Calculated properties

NaI·2H2O (space group P-1) was studied in r2SCAN+rVV10, where its bandgap pressure coefficient α$_P$ equals 164 meV/GPa, its computed volume deformation potential of the band gap a$_V$ equals -2.79 eV, its computed V(∂E$_g$^dir/∂V) equals -2.54 eV and its inverse volume compressibility equals 17.0 GPa.
Within r2SCAN meta-GGA, Ba$_2$Ag$_2$CuZnF$_{14}$ (space group C2/c, no. 15) is found to have a bandgap pressure coefficient α$_P$ of -7.4 meV/GPa, a computed volume deformation potential of the band gap a$_V$ of 0.46 eV, a computed V(∂E$_g$^dir/∂V) of 0.46 eV, a logarithmic volume derivative of the magnetic moment of 0.04 and an inverse volume compressibility of 61.6 GPa.